Calculated properties

Formula  Space group  Case  Theory  Remark  Result
trigonal Ta2C  P-3m1  Rh hopping between interstitial positions  PBEsol on r2SCAN geometries  not checked against measurements  migration barrier (within the (001) plane) 3.50 eV; upper bound on the migration barrier (in all three dimensions) 3.79 eV; solution energy at the highest saddle (against bulk Rh) 8.42 eV
hexagonal Ti5Si3  P6_3/mcm  vanadium hopping between interstitial positions  r²SCAN  not checked against measurements  migration barrier (along [001]) 0.31 eV; migration barrier (in all three dimensions) 2.18 eV; solution energy at the highest saddle (against bulk V) 2.86 eV
orthorhombic ZrSi2  Cmcm  vacancy-assisted Hf migration, on Zr's site, paired with a vacancy of Zr, axes c < a < b  optB86b-vdW on r2SCAN geometries  not checked against measurements; activation energies built on it missed their lab check  migration barrier (within the (010) plane) 5.27 eV; upper bound on the migration barrier (in all three dimensions) 5.93 eV; top of the highest hop in which the guest moves (above the lowest guest-vacancy pair) 5.26 eV
diffusion of the interstitial H along the Σ5 (210)[001] symmetric tilt grain boundary in rock-salt TiN  -  -  GGA-PBEsol  not checked against measurements  migration barrier (along [001]) 0.58 eV; migration barrier (along [1-20]) 2.59 eV; migration barrier in the easiest direction minus the bulk's 0.26 eV; migration barrier in the easiest direction minus the bulk's, plus the segregation energy -2.27 eV
BN  F-43m  Zr migration by the vacancy mechanism, path: the lowest for long-range travel, on B's site, paired with a vacancy of B, charge -2  r²SCAN  not checked against measurements  migration barrier 5.15 eV; migration volume (positive if pressure raises the barrier) 1.4 Å³; slope of the migration barrier with tensile biaxial strain in the (001) plane (minimum over orientations) -162 meV/%; slope of the migration barrier with tensile biaxial strain in the (001) plane (maximum over orientations) 161 meV/%; slope of the migration barrier with tensile strain under uniaxial stress along [110] (minimum over orientations) -229 meV/%; slope of the migration barrier with tensile strain under uniaxial stress along [110] (maximum over orientations) 206 meV/%
diffusion of the interstitial F in bulk C11b MoSi2  -  -  r²SCAN  not checked against measurements  migration barrier 0.47 eV
alpha-BeO  -  V_{Be}-mediated Cd_{Be} diffusion, path: the lowest for long-range travel within one plane, charge -2  GGA-PBEsol  not checked against measurements  migration barrier 1.94 eV
diffusion of the interstitial C along the Σ11 (113)[1-10] symmetric tilt grain boundary in fluorite NiSi2  -  -  GGA-PBEsol  not checked against measurements; some host atoms leave their sites in the lowest form  migration barrier (along [1-10]) 1.49 eV; migration barrier (along [33-2]) 1.79 eV; migration barrier in the easiest direction minus the bulk's 1.00 eV; migration barrier in the easiest direction minus the bulk's, plus the segregation energy -1.04 eV
zinc blende BAs  -  Ta hopping between interstitial positions, path: the lowest for long-range travel, charge +1  GGA-PBEsol  not checked against measurements  migration barrier 2.98 eV; migration volume (positive if pressure raises the barrier) 2.3 Å³; slope of the migration barrier with tensile biaxial strain in the (001) plane (minimum over orientations) -118 meV/%; slope of the migration barrier with tensile biaxial strain in the (001) plane (maximum over orientations) 116 meV/%; slope of the migration barrier with tensile strain under uniaxial stress along [110] (minimum over orientations) -123 meV/%; slope of the migration barrier with tensile strain under uniaxial stress along [110] (maximum over orientations) 80 meV/%
orthorhombic TiSi  Pnma  vacancy-assisted Pt migration, on Ti's site, paired with a vacancy of Ti, axes b < c < a  r²SCAN  not checked against measurements; activation energies built on it missed their lab check  migration barrier (along [010]) 3.31 eV; upper bound on the migration barrier (in all three dimensions) 3.76 eV; top of the highest hop in which the guest moves (above the lowest guest-vacancy pair) 1.28 eV
diffusion of the pair of substitutional Ru and a vacancy on Al sites along the (112)[1-10] symmetric tilt grain boundary in θ-CuAl2  -  -  GGA-PBEsol  not checked against measurements; the defect's lowest form includes an antisite, and might come apart; a path might leave an antisite behind; a lower path may exist  migration barrier (along [1-10]) 2.73 eV; migration barrier (along [11-1]) 2.73 eV; migration barrier in the easiest direction minus the bulk's 1.59 eV; migration barrier in the easiest direction minus the bulk's, plus the segregation energy -1.20 eV
hexagonal MoC  P-6m2  Fe hopping between interstitial positions  optB86b-vdW on r2SCAN geometries  not checked against measurements  migration barrier (within the (001) plane) 1.55 eV; upper bound on the migration barrier (in all three dimensions) 3.73 eV; solution energy at the highest saddle (against bulk Fe) 6.96 eV
zinc blende GaAs  F-43m  Sb hopping between interstitial positions, path: the lowest for long-range travel, charge +1  HSE  -  migration barrier 0.94 eV
cubic RuSi  Pm-3m  vacancy-assisted Be migration, on Ru's site, paired with a vacancy of Ru  r²SCAN  not checked against measurements; an upper bound; activation energies built on it missed their lab check  migration barrier (in all three dimensions) 3.38 eV; top of the highest hop in which the guest moves (above the lowest guest-vacancy pair) 1.17 eV
hexagonal Ti3SiC2  P6_3/mmc  vacancy-assisted K migration, on Si's site, paired with a vacancy of Si  optB86b-vdW on r2SCAN geometries  not checked against measurements; activation energies built on it missed their lab check  migration barrier (within the (001) plane) 0.91 eV; top of the highest hop in which the guest moves (above the lowest guest-vacancy pair) 0.55 eV
cubic CaF2  Fm-3m  V_{Ca}-mediated In_{Ca} diffusion, path: the lowest for long-range travel, charge -1  GGA-PBEsol  not checked against measurements  migration barrier 2.27 eV; migration volume (positive if pressure raises the barrier) 18.5 Å³; slope of the migration barrier with tensile biaxial strain in the (001) plane (minimum over orientations) -189 meV/%; slope of the migration barrier with tensile biaxial strain in the (001) plane (maximum over orientations) -80 meV/%; slope of the migration barrier with tensile strain under uniaxial stress along [110] (minimum over orientations) -74 meV/%; slope of the migration barrier with tensile strain under uniaxial stress along [110] (maximum over orientations) 33 meV/%
diffusion of the pair of substitutional Ti and a vacancy on Rh sites along the Σ5 (310)[001] symmetric tilt grain boundary in CsCl-type RhAl  -  -  GGA-PBEsol  not checked against measurements  migration barrier (along [001]) 1.51 eV
hexagonal NbSi2  P6_222  Li hopping between interstitial positions  PBEsol on r2SCAN geometries  not checked against measurements  migration barrier (along [100]) 1.21 eV; migration barrier (in all three dimensions) 1.47 eV; solution energy at the highest saddle (against bulk Li) 3.60 eV
diffusion of the interstitial B along the Σ11 (113)[1-10] symmetric tilt grain boundary in fluorite CoSi2  -  -  r²SCAN  not checked against measurements; a path might leave an antisite behind  migration barrier (along [33-2]) 1.74 eV
hexagonal TaB2  P6/mmm  Au hopping between interstitial positions  r²SCAN  not checked against measurements; the ideal crystal is unstable in this method  migration barrier (within the (001) plane) 4.04 eV; upper bound on the migration barrier (in all three dimensions) 5.35 eV; solution energy at the highest saddle (against bulk Au) 12.95 eV; energy of the true interstitial above the lowest form, where it takes a host atom's site 5.24 eV; migration barrier as a true interstitial, never resting on a host atom's site 0.14 eV
m-ZrO2  -  Hf hopping between interstitial positions, path: the lowest for long-range travel along one line, charge +2  HSE  not checked against measurements  migration barrier 2.58 eV
hexagonal Os  P6_3/mmc  vacancy-assisted Au migration, on Os's site, paired with a vacancy of Os  optB86b-vdW on r2SCAN geometries  not checked against measurements  migration barrier (within the (001) plane) 3.09 eV; upper bound on the migration barrier (in all three dimensions) 3.28 eV; top of the highest hop in which the guest moves (above the lowest guest-vacancy pair) 1.75 eV; solute-vacancy binding energy (positive if they attract) 0.61 eV
cubic OsAl  Pm-3m  vacancy-assisted Sn migration, on Al's site, paired with a vacancy of Al  optB86b-vdW on r2SCAN geometries  not checked against measurements; an upper bound; activation energies built on it missed their lab check  migration barrier (in all three dimensions) 3.83 eV; top of the highest hop in which the guest moves (above the lowest guest-vacancy pair) 3.41 eV
tetragonal WSi2  I4/mmm  Cd hopping between interstitial positions  optB86b-vdW on r2SCAN geometries  not checked against measurements; a lower, disordered structure isn't counted  migration barrier (within the (001) plane) 1.06 eV; upper bound on the migration barrier (in all three dimensions) 3.25 eV